Simulation summary

We ran GGA-PBEsol on Bi substituting for Ti (Bi_Ti) in MoSi2-type Ti₂Pd (x_Bi = 10%) and found that its density of states within about 0.4 eV of the Fermi level is 0.830 states/eV per atom.